Simulation summary

When BaSr2Sn3O6 (space group C2) is calculated with r2SCAN, the lattice parameter a is 9.906 Å, the unit-cell edge length b is 5.854 Å, the lattice parameter c is 7.328 Å, the mass density is 5.978 g/cm3, the mean distance to the closest neighbouring atom is 2.185 Å and the angle β between the conventional lattice vectors a and c is 91.48 °.

When NbWCr2N2 (space group P4/nmm) (biaxial ε_∥ = -0.75%, (100) plane) is calculated with PBEsol, the theoretical E_gap is 0.00 eV.

We ran r2SCAN on C14 TaMn2 (biaxial ε_∥ = +1.6%, (0001) plane) and found that its lowest ω_opt(Γ) (< 0 if imaginary) is 61.87 cm^-1.

When TiF2Br2 (space group Cmmm) (biaxial ε_∥ = -1%, (010) plane) is calculated with LDA, the strain energy E_s is 2.655 meV/atom and the mean in-plane stress σ_∥ (positive = tensile) is -1.919 GPa.

We ran r2SCAN on K8SeO3 (space group Pm-3m) (remark: doubtful: it includes the strain energy of another functional's geometry) and found that its E_form is -1.12 eV per atom.

When HfMoN (space group Pm) is calculated with LDA (remark: doubtful: it includes the strain energy of another functional's geometry), the E_form is -1.26 eV per atom.

When RhSn (space group P63/mmc) is calculated with AM05, the lowest ω_opt(Γ) (< 0 if imaginary) is 146.8 cm^-1.

We ran PBE on Sr3CdF8 (space group Pm-3m) and found that its static dielectric constant κ is 8.9.

We ran B3LYP on Ga3PAsSb (space group Imm2) and found that its theoretical smallest valence-to-conduction band gap at the same k-point is 1.106 eV.

We ran PBE on YAlO3 (space group R-3c) (+2.25% shear, axes [0001] and [1-100]) and found that its strain energy E_s is 1.793 meV/atom and its tangential stress is 2.439 GPa.

We ran PBEsol on BiOBr (space group Pnma) (+2.25% biaxial strain in the (001) plane) and found that its static dielectric constant κ is 28.5.

When Li2TaSbO6 (space group P4/m) is calculated with HSE06, the theoretical E_gap is 3.11 eV.